Calculated properties

r2SCAN run on InGaZnO₄ (amorphous), O atom (bonded to 1 In, 1 Ga and 2 Zn; 3.70 Å from the defect) at an O vacancy holding one H (charge -1; as H on metal; the missing O was bonded to 1 In, 1 Ga and 1 Zn; nearest metals Ga at 1.4 Å, In at 1.7 Å, Zn at 2.2 Å, Zn at 3.3 Å and In at 3.5 Å) (remark: such values missed their lab check; a learned potential made the glass; metals trap two of the electrons, and in HSE06 such forms are almost never as stable as charge +1) finished: ¹⁷O QCC (C_Q) = -2.34 MHz, ηQ = 0.74